TiI4 adsorbed on amorphous Al2O3 with 7.2 OH per nm², coverage 0.90 per nm², intact
functional: r2SCAN+rVV10
remark: partly dissociated, with a bond stretched by over 18%; one small patch, and a learned potential made the glass; the surface is metastable, as it has a lower form; a bond of the surface opens
shortest bond length between an Ti atom of the adsorbate and an O atom of the surface: 1.97 angstrom
min. d(H···I), H-bond with surface O-H as the donor: 2.32 angstrom
largest change in iodine-titanium bond length on adsorption: 0.460 angstrom

TiCl4 on a (2×1)-O overlayer at threefold hollows on Mo(110), θ_O = 1/2 ML, coverage 0.89 per nm², intact
functional: vdW-DF2
remark: partly dissociated, with a bond stretched by over 18%; at best metastable, as a reacted form is lower in r2SCAN+rVV10
shortest bond length between an Ti atom of the adsorbate and an O atom of the surface: 2.10 angstrom

Ti(OMe)4 adsorbed on Si(100)-(2×1), with one OH and one H on each dimer, and every OH on the same side of the row, coverage 0.85 per nm², intact
functional: r2SCAN+rVV10
remark: at best metastable, as a reacted form is lower in r2SCAN+rVV10
shortest bond length between an Ti atom of the adsorbate and an O atom of the surface: 2.30 angstrom
shortest hydrogen bond donated by surface O-H groups, H···O distance: 1.67 angstrom
largest change in titanium-oxygen bond length on adsorption: 0.057 angstrom
largest change in carbon-oxygen bond length on adsorption: 0.010 angstrom

Ti(NMe2)4 adsorbed on Ir(111), with a quarter layer of O in fcc hollows (2×2), coverage 0.98 per nm², intact
functional: rev-vdW-DF2
remark: partly dissociated, with a bond stretched by over 18%
shortest bond length between an Ti atom of the adsorbate and an O atom of the surface: 2.06 angstrom